DFT results

| formula | symmetry | system | experiment | functional | theoretical band gap [eV] |
|---|---|---|---|---|---|
| Al<sub>8</sub>Ir | No. 139 | pressurized to 20 GPa | - | PBEsol | 0.00 |
| Sc6WO12 | R-3 | +2.4% biaxial strain in the (0001) plane | - | DSH | 5.44 |
| Al<sub>2</sub>Ga<sub>2</sub>ZnMgO<sub>8</sub> | No. 44 | - | - | evGW0@r2SCAN | 6.36 |
| PbSi<sub>7</sub>C<sub>2</sub> | No. 44 | - | - | HSE06 | 0.00 |
| A15 PdV<sub>3</sub> | - | under +3.6% shear between [110] and [001] | unstrained PdV3 (A15, Pm-3n): band gap = 0 eV (a metal, no gap) | HSE06 | 0.00 |
| PbTlBr<sub>3</sub> | No. 62 | - | - | N12-SX | 3.31 |
| Ni<sub>10</sub>RhCo | No. 139 | - | - | PBEsol+DMFT | 0.00 |
| Al<sub>4</sub>RuNi<sub>2</sub> | No. 160 | - | - | LDA | 0.00 |
| NbTi<sub>2</sub>ScO<sub>7</sub> | No. 63 | - | - | PBEsol | 0.00 |
| ZrS | No. 129 | +2% [100] uniaxial strain | unstrained ZrS (NaCl type, Fm-3m): band gap = 0 eV (a metal, no gap) | HSE12s | 0.00 |
| CrZrMg<sub>2</sub>N<sub>4</sub> | No. 10 | - | - | HSE06 | 0.00 |
| C<sub>16</sub>H<sub>4</sub>Cl<sub>4</sub>N<sub>4</sub> | No. 2 | pressurized to 0.5 GPa | - | rVV10 | 1.52 |